First-principles data

TlHIBr (R3m) / r2SCAN+rVV10 / mh* (ab plane) 3.1 m0 / mh* along c 2.1 m0
C14H20Co3N22O10 (P-1) / r2SCAN+rVV10 / spin splitting between the valence band edges 0.19 eV / width of the fully spin-polarized energy window above the CBM 0.93 eV
CeSbOS2 (P21/m) / r2SCAN+rVV10 / formation enthalpy -1.9 eV per atom
K2FeP2O7 (P-42_1m) / r2SCAN+U shifted to the HSE06 gap / threshold energy for direct absorption of 1 per micrometer 4.63 eV / calculated blueshift of the absorption onset from the bandgap 0.37 eV / threshold energy for direct absorption of 10 per micrometer 6.90 eV / direct absorption coefficient at 589 nm 0.00 per μm / η_max of an ideal 0.5 μm thick solar cell (direct transitions only) 0.0 %
Cs3SrZn2F9 (P-3m1) / DFT (r2SCAN) / CBM effective mass 0.51 m0
ordered TiMnIrGa0.5Al0.5 (C222) / DFT (r2SCAN) / shortest Ir–Al bond length 2.64 Å / shortest Ti–Ir bond length 2.64 Å / shortest Mn–Ga bond length 2.65 Å / shortest Ti–Mn bond length 2.65 Å
LaHfSe3 (C2/m) / r2SCAN+rVV10 / abs(m_spin) on Hf (SOC) 0.21 Bohr magnetons
La3YIn4 (P4/mmm) / DFT (r2SCAN) / formation enthalpy -0.6 eV per atom
CsLuP2O7 (P2_1/c) / hybrid DFT (HSE06) / calculated Eg^dir 7.01 eV / calculated Eg (with SOC) 6.92 eV
K2AgMgBr5 (Cmc2_1) / r2SCAN+rVV10 / formation enthalpy -1.5 eV per atom
Sc8ZnC4 (C2/m) / DFT (r2SCAN) / plasma frequency ωp 1.82 eV / root-mean-square Fermi velocity 2.10 ×10⁵ m/s / electrical resistivity times electron MFP 35.4 ×10⁻¹⁶ Ω m² / minimum unscreened plasma frequency 1.03 eV / ωp,max 2.71 eV / resistivity–mean free path product along the best axis 18.1 ×10⁻¹⁶ Ω m²
Li4CdGe2S7 (Cc) / r2SCAN shifted to the HSE06 gap / threshold energy for direct absorption of 1 per micrometer 3.77 eV / calculated blueshift of the absorption onset from the bandgap 0.04 eV / threshold energy for direct absorption of 10 per micrometer 4.08 eV / direct absorption coefficient at 589 nm 0.00 per μm / η_max of an ideal 0.5 μm thick solar cell (direct transitions only) 0.3 %
Sr3Zr2O7 (I4/mmm) / DFT (r2SCAN) / average QTAIM charge of Sr 1.62 e / average QTAIM charge of Zr 2.63 e / average QTAIM charge of O -1.45 e
YRu2RhC (P4/mmm) / DFT (r2SCAN) / interband part of Im ε(ω) at a photon energy of 0.5 eV 18 / interband part of Im ε(ω) at a photon energy of 0.75 eV 22 / interband part of Im ε(ω) at a photon energy of 1 eV 24 / interband part of Im ε(ω) at a photon energy of 1.25 eV 21 / interband part of Im ε(ω) at a photon energy of 1.5 eV 19 / interband part of Im ε(ω) at a photon energy of 2 eV 20
NiCu2 (Cmcm) / DFT (r2SCAN) / unscreened Drude plasma energy 5.11 eV / minimum unscreened plasma energy over polarizations 3.91 eV / plasmonic figure of merit −ε′/ε″ at 633 nm 0.44 / fraction of incident sunlight absorbed by an opaque specimen 33 % / visible light transmittance of a 10 nm film 23 % / spectral width of the hyperbolic regime 0.00 eV
BaInSn (P-6m2) / DFT (r2SCAN) / average Bader volume per Ba atom 31.3 Å3 / average Bader volume per In atom 35.1 Å3 / average Bader volume per Sn atom 39.9 Å3
Hf3Ir2Zn (P4/mmm) / DFT (r2SCAN) / interband part of Im ε(ω) at a photon energy of 3 eV 11 / interband part of Im ε(ω) at a photon energy of 5 eV 13
AgZnPS4 (Pna21) / DFT (r2SCAN) / EFG Vzz (P) 0.34 ×10²¹ V/m² / asymmetry parameter of the electric field gradient at P 0.83
Mn5Co3 (Cmmm) / DFT (r2SCAN) / C_abs/V of a small sphere in water (400–700 nm) 11 μm²/μm³ / C_abs/V of a small sphere in water (700–1350 nm) 3.4 μm²/μm³
V3TeI4Cl3 (Cm) / hybrid DFT (HSE06) / calculated Eg^dir 1.25 eV
Hf2CoIrBi2 (Pm) / DFT (r2SCAN) / number of electrons in occupied 5d states per Hf atom 3.0 / centre of gravity of the occupied Hf 5d states with respect to the top of the valence band -2.33 eV / number of electrons in occupied 3d states per Co atom 8.1 / centre of gravity of the occupied Co 3d states with respect to the top of the valence band -1.39 eV / number of electrons in occupied 5d states per Ir atom 8.1 / centre of gravity of the occupied Ir 5d states with respect to the top of the valence band -2.93 eV
Nb2CrCo3 (R-3m) / DFT (r2SCAN) / EFG Vzz (Nb) -1.56 ×10²¹ V/m² / asymmetry parameter of the electric field gradient at Nb 0.06 / magnitude of CQ(Nb) 12.1 MHz / highest-frequency Nb NQR line 2.02 MHz / EFG Vzz (Cr) -1.72 ×10²¹ V/m² / asymmetry parameter of the electric field gradient at Cr 0.62
CuCrF6 (R-3) / r2SCAN+U / magnetic moment on the copper atom -1.12 Bohr magnetons / magnetic moment on the chromium atom 2.18 Bohr magnetons / magnetic moment on the fluorine atom -0.09 Bohr magnetons
Sr2ZnRhO6 (Fm-3m) / DFT (r2SCAN) / average volume per atom 12 A^3/atom
Cs2RbGaBr4 (Imma) / r2SCAN + SOC / spin splitting of the valence band 0.00 meV / spin-splitting parameter α of the valence band 0.00 eV Å / conduction-band spin splitting Δc 0.00 meV / k-linear conduction-band spin-splitting coefficient 0.00 eV Å
BiSbS3 (C2/m) / r2SCAN+rVV10 / formation enthalpy -0.3 eV per atom
Mg5Au (P-62m) / DFT (r2SCAN) / closest Mg–Mg contact distance 2.91 Å / shortest Mg–Au bond length 2.96 Å
Ba2Au6ZnBi (C2/m) / DFT (r2SCAN) / magnitude of CQ(Zn) 20.4 MHz / highest-frequency Zn NQR line 5.60 MHz / EFG Vzz (Bi) 69.8 ×10²¹ V/m² / asymmetry parameter of the electric field gradient at Bi 0.91 / magnitude of CQ(Bi) 712 MHz / highest-frequency Bi NQR line 110 MHz
ScPtGaAl (C2/m) / DFT (r2SCAN) / shortest Pt–Al bond length 2.51 Å / shortest Pt–Ga bond length 2.56 Å / shortest Sc–Pt bond length 2.77 Å
LaMg3P3 (P6_3/mmc) / DFT (r2SCAN) / CBM effective mass 0.52 m0
SrLa2InO (P4/mmm) / r2SCAN+rVV10 / C_abs/V of a small sphere in water (400–700 nm) 25 μm²/μm³ / C_abs/V of a small sphere in water (700–1350 nm) 5.1 μm²/μm³
Ca3Ir2C (C2/c) / DFT (r2SCAN) / plasma frequency ωp 3.49 eV / root-mean-square Fermi velocity 4.31 ×10⁵ m/s / electrical resistivity times electron MFP 19.0 ×10⁻¹⁶ Ω m² / minimum unscreened plasma frequency 1.73 eV / ωp,max 5.48 eV / resistivity–mean free path product along the best axis 8.18 ×10⁻¹⁶ Ω m²